First-principles data

When the reaction Ru(C6H6)(chd) → C12H13Ru* + H* (by C-H scission; Ru(C6H6)(chd) = (benzene)(1,3-cyclohexadiene)ruthenium) at a full inhibitor layer of butanethiol (bound by BuSH → C4H9S* + ½ H2; 5.7 per nm²), less one molecule per cell, on bare ruthenium(0001) (1.57 nm² cell) is calculated with r²SCAN+rVV10 (remark: an unconfirmed saddle), the partial charge of the reacting Ru atom at the transition state from Bader analysis is 0.19 e, the partial charge of the reacting C atom at the transition state from Bader analysis is -0.28 e and the partial charge of the reacting H atom at the transition state from Bader analysis is 0.04 e.